{"formula": "amorphous indium gallium zinc oxide with an atomic ratio of In:Ga:Zn = 2:3:1", "case": "O atom (bonded to 2 In and 1 Ga; 3.10 Å from the defect) at an O vacancy holding one H (charge +1; as H on metal; the missing O was bonded to 2 In and 2 Ga; nearest metals Ga at 1.9 Å, In at 2.3 Å, Ga at 2.5 Å, In at 2.8 Å and Ga at 3.6 Å)", "xc": "r²SCAN", "remark": "such values missed their lab check; a learned potential made the glass", "¹⁷O NMR quadrupolar coupling parameter C_Q [MHz]": 4.81, "asymmetry parameter of the nuclear quadrupole interaction": 0.69}
{"formula": "amorphous In-Ga oxide (In:Ga = 1:5)", "case": "O atom (bonded to 3 Ga; 3.01 Å from the defect) at interstitial H (charge +1; as a hydroxyl; nearest metals Ga at 2.2 Å, Ga at 2.5 Å, In at 2.6 Å, Ga at 2.8 Å and Ga at 3.0 Å)", "xc": "LAK on r²SCAN geometries", "remark": "such values missed their lab check; a learned potential made the glass", "¹⁷O NMR quadrupolar coupling parameter C_Q [MHz]": 4.03}
{"formula": "amorphous Ga-Zn oxide (Ga:Zn = 1:2)", "case": "O atom (bonded to 2 Ga and 1 Zn; 3.33 Å from the defect) at an O vacancy holding one H (charge -1; as H on metal; the missing O was bonded to 4 Zn; nearest metals Zn at 1.8 Å, Zn at 1.8 Å, Zn at 2.0 Å, Zn at 2.2 Å and Ga at 3.1 Å)", "xc": "r²SCAN", "remark": "such values missed their lab check; a learned potential made the glass; it may ionize in a larger cell; metals trap two of the electrons, and in HSE06 such forms are almost never as stable as charge +1", "¹⁷O NMR quadrupolar coupling parameter C_Q [MHz]": 5.10, "asymmetry parameter of the nuclear quadrupole interaction": 0.62}
{"formula": "a-Ga-Zn-O (cation ratio Ga:Zn = 1:5)", "case": "O atom (bonded to 1 Ga and 3 Zn; 3.15 Å from the defect) at an O vacancy with one H 2.5 Å away (charge -1; as H on metal; the missing O was bonded to 1 Ga and 3 Zn; the metals nearest to the vacant site are Ga at 1.6 Å, Zn at 1.6 Å, Zn at 1.7 Å, Zn at 2.5 Å and Ga at 3.2 Å)", "xc": "r²SCAN", "remark": "such values missed their lab check; a learned potential made the glass; metals trap two of the electrons, and in HSE06 such forms are almost never as stable as charge +1", "¹⁷O NMR quadrupolar coupling parameter C_Q [MHz]": 3.63, "asymmetry parameter of the nuclear quadrupole interaction": 0.83}
{"formula": "a-Ga-Zn-O (cation ratio Ga:Zn = 1:1)", "case": "O atom (neighbours Ga at 1.90 Å (which has 4 O), Ga at 1.93 Å (3 O), Zn at 2.06 Å (4 O), Zn at 2.20 Å (4 O); 2.77 Å from the defect) at an O vacancy holding one H (charge +1; as H on metal; the missing O was bonded to 2 Ga and 1 Zn; nearest metals Ga at 1.8 Å, Ga at 2.7 Å, Zn at 3.0 Å, Zn at 3.5 Å and Ga at 3.6 Å)", "xc": "LAK on r²SCAN geometries", "remark": "such values missed their lab check; a learned potential made the glass; the sign means little, as η is near 1", "¹⁷O NMR quadrupolar coupling parameter C_Q [MHz]": -1.64, "asymmetry parameter of the nuclear quadrupole interaction": 0.90}
{"formula": "amorphous indium gallium zinc oxide with an atomic ratio of In:Ga:Zn = 1:4:1", "case": "O atom (bonded to 1 In, 1 Ga and 1 Zn; 2.82 Å from the defect) at an O vacancy (charge 0; the missing O was bonded to 3 Ga; nearest metals Ga at 1.4 Å, Ga at 1.7 Å, Ga at 2.4 Å, Ga at 3.5 Å and In at 3.6 Å)", "xc": "HSE06 on r²SCAN geometries", "remark": "such values missed their lab check; a learned potential made the glass", "¹⁷O NMR quadrupolar coupling parameter C_Q [MHz]": 5.76}
{"formula": "a-Ga-Zn-O (cation ratio Ga:Zn = 2:1)", "case": "O atom (bonded to 2 Ga and 1 Zn; 3.66 Å from the defect) at interstitial H (charge +1; as a hydroxyl; nearest metals Zn at 2.3 Å, Ga at 2.4 Å, Zn at 2.5 Å, Ga at 2.7 Å and Ga at 3.2 Å)", "xc": "r²SCAN", "remark": "such values missed their lab check; a learned potential made the glass; includes a lasting rearrangement of the glass", "¹⁷O NMR quadrupolar coupling parameter C_Q [MHz]": 4.65, "asymmetry parameter of the nuclear quadrupole interaction": 0.68}